formula  case  method  remark  log10 of the rate constant of the forward reaction in s⁻¹ (250 °C)
bare Cu(111) surface  reaction C4H10O3P* → C4H9* + HO3P* at a full inhibitor layer of butylphosphonic acid (bound by BuPO3H2 → PC4H10O3* + ½ H2; 5.4 per nm²), 1.48 nm² supercell  transition-state theory on rev-vdW-DF2//r2SCAN+rVV10  r2SCAN+rVV10 missed its lab check on layers' densities and losses; a higher saddle may lie on the way; a surface atom is also pulled from its site; other bonds change too; with estimated vibrations  -12.5